First-principles data

With r2SCAN+SOC, we obtain for CaYAuSn [F-43m, no. 216] an electronic density of states near the Fermi level (within about 0.2 eV) of 0.332 states/eV per atom and a mean carrier speed at the Fermi energy of 4.759 10⁵ m/s.